[r2SCAN] tetragonal CuSbAs2 [#122], biaxial ε∥ = +1.5%, (001) plane: theoretical band gap = 0.00 eV
[r²SCAN+rVV10] tetragonal TaRuN [#129]: theoretical band gap = 0.00 eV
[TASK] rhombohedral Cs2Rb2KCuP2 [#166]: theoretical band gap = 2.29 eV
[LDA] rhombohedral BaVH6 [#148]: theoretical band gap = 0.00 eV
[HISS] triclinic C18H12N2S2 [#2]: theoretical band gap = 1.04 eV
[WC] orthorhombic V2MoO8 [#35], biaxial ε∥ = -1%, (010) plane: theoretical band gap = 0.66 eV
[HSE06] hexagonal sodium selenide (Na2Se) [#194]: theoretical band gap = 2.05 eV
[HSE06] monoclinic ZnAuAg3 [#8]: theoretical band gap = 0.00 eV